At the r²SCAN level, the (101̄0) facet of Mg₄IrRh₃ in No. 166 (6.3 Å film) shows a DOS within ~0.2 eV of EF of 0.727 states/eV per atom.
At the GGA-PBEsol level, the (11-20) surface of Pt2AgB in R3m (4.5 Å film) (remark: doubtful) shows a DOS within ~0.2 eV of EF of 0.387 states/eV per atom.
According to GGA-PBEsol, the (112̄0) facet of Ti₃VC₂Sb₂ in No. 156 (4.8 Å film) has a DOS within ~0.2 eV of EF of 0.623 states/eV per atom.
According to HSE, the (110) surface of Ru4FeIr4 in I4/mmm (11.3 Å film) has a DOS within ~0.2 eV of EF of 0.639 states/eV per atom, a spin polarization ratio near the Fermi energy of -8.27 % and a highest spin magnetic moment among all atomic sites of 3.524 μ_B.
According to r²SCAN+SOC, the (101) facet of Sc₂Rh₄Pt₂B in No. 139 (18.4 Å film) has a DOS within ~0.2 eV of EF of 0.852 states/eV per atom.
At the GGA-PBEsol level, the (110) surface of Al in I4/mmm (10.0 Å film) (remark: doubtful) shows a DOS within ~0.2 eV of EF of 0.414 states/eV per atom.
At the GGA-PBEsol level, MnNi₂Ga₃ in No. 123 shows a DOS within ~0.2 eV of EF of 0.420 states/eV per atom, a spin polarization ratio near the Fermi energy of -1.73 %, a G_Hill of 63.87 GPa, a modulus of elasticity (Hill average) of 170.0 GPa, an elastic stiffness constant C11 of 253.5 GPa and an elastic stiffness constant C12 of 103.0 GPa.
According to GGA-PBEsol, the (110) facet of Ge₂SnTe₄ in No. 12 (7.7 Å film) has a DOS within ~0.2 eV of EF of 0.343 states/eV per atom.